InAlPSb in P-4m2, -1% uniaxial strain along [100]
functional: DFT-PBEsol
lowest q = 0 optical phonon frequency ν_opt (minus sign if imaginary): 44.81 cm-1